Compound & Symmetry & Method & Result \\
\hline
FeRh4Zn2Ge & P4/mmm, No. 123 & r2SCAN & magnetic moment 0.57 Bohr magnetons per atom \\
As2Se2S & P-1 & r²SCAN+rVV10 & elastic constant C24 1.3 GPa; elastic constant C25 0.5 GPa; elastic constant C26 -0.1 GPa; elastic constant C34 -1.8 GPa; elastic constant C35 0.8 GPa; elastic constant C36 -1.0 GPa \\
La3MgGa2 & P4/mmm, No. 123 & r2SCAN & ε2 at 0.5 eV excluding the intraband (Drude) term 41; ε2 at 0.75 eV excluding the intraband (Drude) term 37; ε2 at 1 eV excluding the intraband (Drude) term 49; ε2 at 1.25 eV excluding the intraband (Drude) term 53; ε2 at 1.5 eV excluding the intraband (Drude) term 31; ε2 at 2 eV excluding the intraband (Drude) term 21 \\
K4Y3ScO8 & R-3m, No. 166 & HSE06 & computed electronic band gap 5.48 eV \\